[PBEsol] hexagonal ScRuP (space group P-62m): DOS within ~0.4 eV of EF = 0.358 states/eV per atom
[PBE] NbMo2CrN4 (space group P-6m2), Mn substituting for Cr, 1 in 4 (remark: doubtful): DOS within ~0.4 eV of EF = 0.528 states/eV per atom
[PBEsol] tetragonal Hf3Si2 (space group P4/mbm), neutral V(Si), supercell size: 30 atoms: DOS within ~0.4 eV of EF = 0.732 states/eV per atom
[PBE] orthorhombic Mg14HfSn (space group Amm2), neutral V(Mg) (site 5 of 7), supercell size: 32 atoms: DOS within ~0.4 eV of EF = 0.497 states/eV per atom
[AM05] ZrCuSi2 (space group P4/nmm): DOS within ~0.4 eV of EF = 0.383 states/eV per atom
[PBE] monoclinic Ti4Mo4C5 (space group Cm): DOS within ~0.4 eV of EF = 0.526 states/eV per atom
[LDA] trigonal TaWMo3P5 (space group P3m1): DOS within ~0.4 eV of EF = 0.406 states/eV per atom
[LDA] cubic LiAg7 (space group Fm-3m): DOS within ~0.4 eV of EF = 0.290 states/eV per atom
[PBE] hexagonal TaMo3S8 (space group P-6m2), Cl(S) (site 4 of 4), 1 out of 24 (remark: doubtful): DOS within ~0.4 eV of EF = 0.325 states/eV per atom
[r2SCAN] cubic Sr2MgReO6 (space group Fm-3m), N(O), 1 out of 24 (remark: doubtful): DOS within ~0.4 eV of EF = 0.238 states/eV per atom, spin polarization around the Fermi energy = 84.85 %
[r2SCAN+D3(BJ)] PtPBr (space group P3m1), neutral Br-on-Pt antisite, 27-atom cell (remark: doubtful: the average over energy may be far from the value at the Fermi level itself, and can even change the other way): DOS within ~0.4 eV of EF = 0.136 states/eV per atom
[vdW-DF-C09] trigonal TaMoN2 (space group P3m1), neutral V(N) (site 3 of 4), supercell size: 32 atoms: DOS within ~0.4 eV of EF = 0.337 states/eV per atom
[GFN1-xTB (tight binding)] monoclinic TaSi3C4 (space group Cm): DOS within ~0.4 eV of EF = 0.491 states/eV per atom
[PBEsol] monoclinic La3Al11 (space group C2/m), Y(La) (site 2 of 2), 1 out of 6: DOS within ~0.4 eV of EF = 0.360 states/eV per atom
[revPBE] monoclinic Zr2TiPdSi4 (space group Pm), Ga(Si) (site 2 of 4), doped with 25% gallium: DOS within ~0.4 eV of EF = 0.566 states/eV per atom
[GFN1-xTB (tight binding)] cubic Si4Ge3C (space group P-43m), neutral Ge(C), supercell size: 32 atoms: DOS within ~0.4 eV of EF = 0.110 states/eV per atom